Os₃Te₈ (R3̄) | r2SCAN+rVV10 | mass per unit volume: 9.77 g cm⁻³ | energy relative to competing phases: 86 meV atom⁻¹ | E_coh per atom: 4.20 eV atom⁻¹ | electronic DOS g(E_F): 0.51 per eV per atom
molybdenum diarsenide (C2/m) | r²SCAN | mass per unit volume: 8.02 g cm⁻³ | energy relative to competing phases: -18 meV atom⁻¹ | E_coh per atom: 4.06 eV atom⁻¹ | electronic DOS g(E_F): 0.32 per eV per atom
TlV₃O₈ (P2₁/m) | r²SCAN | mass per unit volume: 4.92 g cm⁻³ | energy relative to competing phases: -4 meV atom⁻¹ | E_coh per atom: 5.57 eV atom⁻¹
Dy5Ni2Sb (I4/mcm) | r2SCAN+rVV10 | mass per unit volume: 9.27 g cm⁻³ | energy relative to competing phases: 7 meV atom⁻¹ | electronic DOS g(E_F): 0.74 per eV per atom
Fe₃Ni (P4/mmm) | r²SCAN | mass per unit volume: 8.12 g cm⁻³ | energy relative to competing phases: 27 meV atom⁻¹ | E_coh per atom: 4.69 eV atom⁻¹ | electronic DOS g(E_F): 0.78 per eV per atom
Y4PtS2 (Cmcm) | r2SCAN+rVV10 | mass per unit volume: 6.19 g cm⁻³ | energy relative to competing phases: 16 meV atom⁻¹ | E_coh per atom: 5.97 eV atom⁻¹ | electronic DOS g(E_F): 0.47 per eV per atom
Ce3Mn4Ge4 (Immm) | r²SCAN | mass per unit volume: 6.96 g cm⁻³ | energy relative to competing phases: 26 meV atom⁻¹ | E_coh per atom: 4.27 eV atom⁻¹ | electronic DOS g(E_F): 0.58 per eV per atom
Co3AgN (Pm-3m) | r²SCAN | mass per unit volume: 8.90 g cm⁻³ | energy relative to competing phases: 107 meV atom⁻¹ | E_coh per atom: 4.26 eV atom⁻¹ | electronic DOS g(E_F): 0.32 per eV per atom
ScRhSi₂ (Pnma) | r²SCAN | mass per unit volume: 5.61 g cm⁻³ | energy relative to competing phases: -33 meV atom⁻¹ | E_coh per atom: 5.65 eV atom⁻¹ | electronic DOS g(E_F): 0.17 per eV per atom [measured: density = 5.62 g/cm³ (ordered YZn3 type, from lattice constants, X-ray diffraction)]
CuMg7In8F40 (P-1) | r²SCAN | mass per unit volume: 4.33 g cm⁻³ | energy relative to competing phases: 24 meV atom⁻¹ | E_coh per atom: 4.37 eV atom⁻¹
Mn3O4 (I41/amd) | r²SCAN | mass per unit volume: 4.88 g cm⁻³ | energy relative to competing phases: -55 meV atom⁻¹ | E_coh per atom: 5.09 eV atom⁻¹ [measured: density = 4.8 g/cm³ (hausmannite, artificial oxide, specific gravity), cohesive energy = 3226.6 kJ/mol (298 K)]
Sb₂OSe₂ (P4/nmm) | r2SCAN+D4 | mass per unit volume: 6.27 g cm⁻³ | energy relative to competing phases: 101 meV atom⁻¹
Ti3GaC (Pm-3m) | r²SCAN | mass per unit volume: 5.25 g cm⁻³ | E_coh per atom: 5.61 eV atom⁻¹ | electronic DOS g(E_F): 0.56 per eV per atom
lanthanum orthoniobate (P2₁/c) | r²SCAN | mass per unit volume: 5.73 g cm⁻³ | energy relative to competing phases: 92 meV atom⁻¹ | E_coh per atom: 6.95 eV atom⁻¹ [measured: LaNbO4 (monoclinic, C2/c): density = 5.906 g/cm³ (powder, X-ray density, XRD unit cell)]
Sr₂(O₂)F₂ (C2/m) | r2SCAN+rVV10 | mass per unit volume: 4.38 g cm⁻³ | energy relative to competing phases: 12 meV atom⁻¹ | E_coh per atom: 5.11 eV atom⁻¹
La₄N₃F (Cmmm) | r²SCAN | mass per unit volume: 7.00 g cm⁻³ | energy relative to competing phases: 23 meV atom⁻¹ | E_coh per atom: 5.81 eV atom⁻¹ | electronic DOS g(E_F): 0.34 per eV per atom